crystal	space group	theory	D_calc [g cm⁻³]	E_hull (compound itself excluded from the hull) [meV atom⁻¹]	energy of cohesion [eV atom⁻¹]	electronic DOS g(E_F) [per eV per atom]
hexagonal gold indium antimonide Au₂InSb	P-6m2	DFT-r2SCAN	11.43	-4	3.11	0.32